formula & space group & system & functional & remark & result \\
\hline
amorphous SiN:H containing 20 at.% hydrogen (modeled as Si44N62H26) & - & reaction Si-H + CH3OH → Si-OCH3 + H2 of one molecule with one Si-H bond, single representative bond, r = 1.47 Å, attacked Si: r(Si-H) = 1.47 Å, r(Si-N) = 1.70/1.73/1.78 Å, leaving H: bound to 1 Si & r2SCAN on r2SCAN+rVV10 geometries & the same calculation in r2SCAN+rVV10 missed its lab check on reaction energies; the glass is a bond-switching model & final-state energy relative to the free reactant molecule and pristine glass (by-product in the gas phase, negative if exoergic) -0.36 eV \\
an isolated pair of neutral Cr and Os atoms & - & lowest electronic state found, relative to the separate atoms & scalar-relativistic CCSD(T) & not checked against measurements; lacks spin-orbit coupling, which matters here; less sure, as one determinant describes the pair poorly & interaction energy ΔE_int at 1.4 Å 11.80 eV; interaction energy ΔE_int at 1.5 Å 5.276 eV; interaction energy ΔE_int at 1.6 Å 1.533 eV \\
Re at the Σ5 (310)[001] symmetric tilt grain boundary in bcc Mo & - & one solute atom per 0.78 nm² & RPBE & only its sign in r2SCAN was checked against measurements & effect of solute on work of separation, per solute atom, Rice-Wang (positive = cohesion-enhancing, negative = embrittling), ground-state solute site on either fracture surface 0.17 eV \\
reaction SiCH3* → CH3* + Si* on Si-terminated IrSi(011) (axes b < a < c) & - & - & optB88-vdW//rev-vdW-DF2 & not checked against measurements & reaction energy relative to isolated adsorbed species, without coadsorbate interactions -0.09 eV \\
2H-MoS2 & P63/mmc & N on S's site next to P on S's site, 2H polytype, at the measured lattice, charge 0, atom: P with 1 N at 2.02 Å and 3 Mo at 2.42 Å, part of the defect & HSE06 ΔSCF on r2SCAN geometries & such values missed their lab check, which had only other elements & P 2p BE shift referenced to the phosphorus-on-sulfur defect with charge -1 1.79 eV \\
rutile SnO2 & No. 136 & boron replacing tin & r2SCAN with HSE06 band edges & this method missed its lab check & highest thermodynamically stable charge state 3 e; lowest stable net charge -1 e \\
vacuum-separated Hf0.5Zr0.5O2 (110) slab containing 6 cation planes and constructed from the tetragonal structure (space group P42/nmc) & - & indices in the a, b, c = 3.6, 3.6, 5.2 Å setting, Hf/Zr alternating plane by plane, after adsorption of 4 H2O per side per 26 Å² cell & LDA on r2SCAN+rVV10 geometries & the same calculation in r2SCAN+rVV10 missed its lab check & surface energy (mean of both faces, relative to the crystal and free H2O at 0 K) -1.89 J m-2; E_ads per H2O on the clean slab (negative if exothermic) -1.669 eV \\
reaction Rh(CH3CH(CH2)CH3)(PF3)2* → Rh(CH3C(CH2)CH3)(PF3)2* + H* on Al/Rh-terminated RhAl(110) & - & - & RPBE//rev-vdW-DF2 & further bonds break past the saddle & ETS − EIS, with the adsorbed reactant as initial state 0.58 eV \\